First-principles data

Q: What does DFT-PBE give for AgCuIn2 (P-3m1)?
A: The volume is 21.6 Å³ per atom.

Q: What does DFT (LDA) give for D022 titanium trialuminide (under 3 GPa)?
A: The volume is 14.6 Å³ per atom.